{"formula": "B2O2S", "sg": "P21/m", "xc": "r²SCAN+rVV10", "ΔH_f [eV/atom]": -1.84}
{"formula": "La12TiCo6", "sg": "Cm", "xc": "r²SCAN", "ΔH_f [eV/atom]": 0.06}
{"formula": "MgTi3O4", "sg": "P-1", "xc": "r²SCAN+U", "ΔH_f [eV/atom]": -2.70}
{"formula": "RbLaReTcO6", "sg": "C2/m", "xc": "HSE", "ΔH_f [eV/atom]": -2.09}
{"formula": "CuMgMo2N3", "sg": "R-3m", "xc": "r²SCAN", "ΔH_f [eV/atom]": -0.58}
{"formula": "BaCa2O3", "sg": "Cmcm", "xc": "r²SCAN", "ΔH_f [eV/atom]": -2.69}
{"formula": "LaMg2AsS5", "sg": "P-1", "xc": "r²SCAN+rVV10", "ΔH_f [eV/atom]": -1.48}
{"formula": "Ga3Bi5", "sg": "C2/m", "case": "NM calculation", "xc": "r²SCAN+rVV10", "ΔH_f [eV/atom]": 0.01}
{"formula": "ZrNiCu2", "sg": "Pm", "xc": "r²SCAN", "ΔH_f [eV/atom]": -0.24}
{"formula": "Nb2Rh2B3", "sg": "Pnma", "xc": "r²SCAN", "ΔH_f [eV/atom]": -0.55}
{"formula": "MoO3", "sg": "Im-3", "case": "NM calculation", "experimental value": "MoO3 (Pnma): formation enthalpy = -712 kJ/mol, or -1.84 eV/atom (298 K)", "xc": "r²SCAN+U", "ΔH_f [eV/atom]": -1.80}
{"formula": "Cs2K2LiInSn3", "sg": "Cc", "xc": "r²SCAN", "ΔH_f [eV/atom]": -0.36}
{"formula": "Ti4Fe3Ir2Sb3", "sg": "R3m", "xc": "r²SCAN", "ΔH_f [eV/atom]": -0.49}
{"formula": "La3B2", "sg": "P4/mbm", "xc": "r²SCAN", "ΔH_f [eV/atom]": -0.31}
{"formula": "Cu3CdO4", "sg": "Pm-3n", "xc": "r²SCAN+U", "ΔH_f [eV/atom]": -0.88}
{"formula": "ZrVZn", "sg": "P4mm", "xc": "r²SCAN", "ΔH_f [eV/atom]": -0.18}